Computed values

crystal; space group; system; functional; surface energy [J/m²]
Zr3CuO (zirconium copper oxide); No. 63; (010) surface plane; r²SCAN; 1.6